Computed values

Crystal & Symmetry & System & Functional & Remark & Result \\
\hline
Ca2SrNSb & P4/mmm, no. 123 & - & DFT (PBEsol) & - & enthalpy of formation -1.10 eV per atom \\
Cd5STe4 & R3m & - & PET-OMat-S (machine-learned potential) & without LO-TO splitting & maximum zone-center phonon frequency (no LO-TO splitting) 251 1/cm \\
CdPbF6 & R-3 & +3% biaxial strain in the (0001) plane & DFT (r2SCAN) & - & calculated lowest direct band-gap energy E_dir 3.053 eV \\
ordered In0.5Al0.5Se & Cc, no. 9 & - & mTASK & - & calculated band gap 1.60 eV \\
IrSrGe2 & R-3m, no. 166 & - & DFT (PBEsol) & - & elastic stiffness coefficient c13 50.67 GPa; elastic stiffness coefficient c33 90.74 GPa; elastic stiffness coefficient c44 45.74 GPa; Drude plasma energy ħω_p averaged over directions 3.896 eV; intraband plasma frequency ωp (E ∥ ab) 4.551 eV; intraband plasma energy for polarisation parallel to the c axis 2.025 eV \\
K3AgCl4 & Cmmm & - & DFT (r2SCAN) & - & volume per atom 28.2 Å3/atom \\
GaCuPdBa & R3m, no. 160 & - & DFT (PBEsol) & - & basal-plane ρλ 9.624 10⁻¹⁶ Ω m²; νH 0.334; longitudinal sound velocity vl (polycrystalline) 3.525 km s⁻¹; speed of sound (shear waves, polycrystal) 1.759 km s⁻¹; θD^el 207.9 K \\
CdMoN2 & P63/mmc & - & hybrid DFT (HSE06) & - & volume per atom 11.0 Å3/atom \\
Zn2HgBeTe4 & P-4m2, no. 115 & - & r2SCAN+D4 & doubtful: it includes the strain energy of another functional's geometry & enthalpy of formation -0.41 eV per atom \\
V2CuLiMg2O8 & Amm2, no. 38 & - & r2SCAN+D3(BJ)-ATM & doubtful & direction-averaged hole mass mh (harmonic mean) 2.783 m₀ \\
AlW2Ti3 & P4/mmm, no. 123 & - & HISS & - & volume per atom 16.0 Å3/atom \\
Sb2Se2Te & R-3m, no. 166 & shear strain of +3% between the [11-20] and [0001] directions & rVV10 & doubtful: the gap is so narrow that the bands may be crossed or inverted & calculated lowest direct band-gap energy E_dir 0.121 eV \\
AlVTi2N2 & Imm2, no. 44 & - & DFT (PBEsol) & without LO-TO splitting & maximum zone-center phonon frequency (no LO-TO splitting) 690 1/cm \\
ordered CdS0.2Te0.4Se0.4 & P1, no. 1 & - & hybrid DFT (HSE06) & - & mean nearest-neighbour (NN) distance of selenium for a coordination number of 4 2.672 Å \\
NiCoSi2 & Pmc2_1, no. 26 & - & DFT (r2SCAN) & - & enthalpy of formation -0.46 eV per atom \\
Sc8Zr2MgZn & I4/mmm & - & DFT (PBEsol) & - & B0 64 GPa \\
Zn3Zr4Ta & P4/mmm, no. 123 & - & DFT (PBEsol) & - & lowest q = 0 optical phonon frequency ν_opt (minus sign if imaginary) 66.65 1/cm \\
Hg3BeTe3S & R3m, no. 160 & - & optB88-vdW & doubtful: the gap is so narrow that the bands may be inverted & electron effective mass m* 0.04 m₀ \\
Bi2ZnSrCs2 & P-4m2, no. 115 & - & PBEsol+D3 & - & enthalpy of formation -0.47 eV per atom \\
Ti2HfTe6 & P-31m, no. 162 & - & rVV10 & - & volume per atom 29.1 Å3/atom \\
Ru2TbB2 & I4/mmm, no. 139 & -1.5% strain along [110], no Poisson relaxation & DFT (r2SCAN) & - & DOS within ~0.2 eV of EF 1.240 states/eV per atom; spin polarization P close to the Fermi level -61.99 %; maximum site-projected spin moment 6.001 μB \\
Fe4CoSn & P4/mmm & - & DFT (PBEsol) & - & volume per atom 12.2 Å3/atom \\
SnAgAu2 & P4/mmm, no. 123 & - & DFT (LDA) & - & volume per atom 18.0 Å3/atom \\
Bi3Sc3Cd3SeS2 & Cm, no. 8 & - & DFT (LDA) & - & volume per atom 30.0 Å3/atom \\
indium monoantimonide (InSb) & Cmcm, no. 63 & - & HSE12s & - & DOS within ~0.4 eV of EF 0.323 states/eV per atom \\
Zr3Ti3Ge2As & P-62m & +1% biaxial strain in the (0001) plane & DFT (PBEsol) & - & DOS within ~0.2 eV of EF 0.379 states/eV per atom; energy difference ΔE with respect to the unstrained lattice 2.416 meV/atom; mean in-plane stress σ∥ (positive = tensile) 2.323 GPa \\
CrBa2SbO6 & Fm-3m, no. 225 & (111) plane strained biaxially by +1.5%, remaining dimensions unchanged & PBEsol+DMFT & - & maximum dynamically screened moment of a d shell in the paramagnetic state 2.957 μB; instantaneous d-shell moment (maximum over sites) 3.086 μB \\
Ag3Au2 & C2/m, no. 12 & - & r2SCAN+D3(BJ)+SOC & - & DOS within ~0.2 eV of EF 0.247 states/eV per atom \\
Sc3Sb2Te & P-3m1, no. 164 & - & r2SCAN+SOC & - & DOS within ~0.2 eV of EF 0.376 states/eV per atom \\
BaSrCu4 & Immm & - & DFT (r2SCAN) & - & DOS within ~0.2 eV of EF 0.392 states/eV per atom \\
HfNb5 & C2/m, no. 12 & -1.5% strain along [100], no Poisson relaxation & PET-OMat-S (machine-learned potential) & - & energy difference ΔE with respect to the unstrained lattice 2.636 meV/atom; uniaxial stress σ (positive in tension) -3.019 GPa \\
zinc fluorozirconate (ZnZrF6) & R-3, no. 148 & - & HISS & - & volume per atom 16.3 Å3/atom \\